With r²SCAN, we obtain for Si3As4 in No. 215 (temperature: 600, carriers: holes, doping: 19) a ratio of the best axis's peak power factor with holes at 600 K by AMSET to the worst axis's at that doping of 1.0, a peak figure of merit with holes at 600 K for an assumed lattice of 2.80, a holes' deformation potential of 1.3 eV and an electronic permittivity, as AMSET was given it of 13.6.
Calculations on CuPdSbS3 in P212121 (temperature: 600, carriers: holes, doping: 19) with r²SCAN yield a ratio of the best axis's peak power factor with holes at 600 K by AMSET to the worst axis's at that doping of 1.2, a peak figure of merit with holes at 600 K for an assumed lattice of 0.66, a holes' deformation potential of 2.2 eV and an electronic permittivity, as AMSET was given it of 17.3.
Calculations on ottemannite Sn2S3 in Pnma (temperature: 600, carriers: holes, doping: 19) with r²SCAN yield a ratio of the best axis's peak power factor with holes at 600 K by AMSET to the worst axis's at that doping of 12.7, a peak figure of merit with holes at 600 K for an assumed lattice of 0.29, a holes' deformation potential of 3.6 eV and an electronic permittivity, as AMSET was given it of 8.6.